DFT results

1. monoclinic Hf$_2$NbSnS$_8$ (space group P2/m), substitutional nitrogen on the sulfur site (N$_\text{S}$) (next to 1 Hf and 2 Sn), substitution level 1/16: optB88-vdW D(E) averaged from about 0.4 eV below to about 0.4 eV above E$_F$ 0.206 states/eV per atom
2. monoclinic Mn$_3$Pd$_7$ (space group C2/m), (100) surface plane, 6.8 Å thick: r²SCAN (remark: not the ground state) computed band gap E$_g$ 0.0 eV
3. Pd2Al (space group I4/mmm), (100) surface, 13.2 Å film: HISS (remark: doubtful: it includes the strain energy of another functional's geometry) surface energy γ 2.0 J/m²
4. Ge2NdRu2 (space group No. 139): HSE (remark: 4f levels left out) computed band gap E$_g$ 0.0 eV
5. monoclinic Ni$_2$Se$_3$S (space group C2/m), ultrathin sheet, 1-layer slab: HSE06+D3(BJ) (remark: doubtful: it includes the strain energy of another functional's geometry) ΔE$_f$ -0.2 eV per atom
6. orthorhombic MnCo$_4$Ru (space group Amm2): SevenNet-l3i5 (machine-learned potential) G$_{Hill}$ 89.72 GPa, Young's modulus (Voigt–Reuss–Hill average) 209.6 GPa, largest normal-mode wavenumber at the simulation cell's Brillouin-zone center 302.1 cm⁻¹, mixing energy relative to MnRu$_5$ and MnCo$_5$ in the Amm2 structure 48.52 meV per atom, ν$_{VRH}$ 0.168, aggregate compressional wave velocity V$_P$ 4.848 km s⁻¹
7. Au6Ag2In (space group C2/m), (010) surface, 6.3 Å film: r²SCAN surface energy γ 1.0 J/m²
8. Ca4GeSe5 (space group I4): PET-OMAD-S (machine-learned potential) cell volume per atom 25 Å3/atom